DFT results

Task: estimate the RPBE//rev-vdW-DF2 result for RuOF₄(a) → RuF₄(a) + O(a) on the Ru(0001) surface with a preadsorbed hydrogen density of 11.8 atoms/nm² (1.02 nm² cell).
Answer: forward activation barrier from the adsorbed reactant 0.22 eV, apparent activation barrier, referenced to the gas-phase reactant -1.05 eV and ΔE_a,app (covered − clean), with gas-phase reference states 1.89 eV

Q: What does r²SCAN+rVV10//rev-vdW-DF2 give for the reaction Ir(acac)(CO)2* → Ir(CO)2* + acac* on Ir(100) (acac: acetylacetonate) (remark: the same calculation in rev-vdW-DF2 missed its lab check; it probably has a faster way to split; only an estimate, as no saddle converged)?
A: The forward activation barrier from the adsorbed reactant is 0.59 eV and the apparent activation barrier, referenced to the gas-phase reactant is -3.51 eV.

Task: estimate the r²SCAN+rVV10//rev-vdW-DF2 result for the elementary step cyclo[CH(O)CHCH₂CH₂CHCH]* → cyclo[CH(O)CHCHCH₂CHCH]* + H* on the Rh(100) surface (remark: the same calculation in rev-vdW-DF2 missed its lab check).
Answer: forward activation barrier from the adsorbed reactant 0.18 eV

Task: estimate the RPBE//rev-vdW-DF2 result for the elementary step ScCl₃* → ScCl₂* + Cl* on Al₃Sc(111) (Al/Sc termination, CH₃CH(CH₂)CH₃ precoverage 3.4 nm⁻²) (1.16 nm² cell) (remark: the layer rearranges into a higher form than its reference, and a lower one may exist; the saddle has no imaginary mode on a rigid slab; the reactant is unbound in this method, so this means little).
Answer: forward activation barrier from the adsorbed reactant 0.18 eV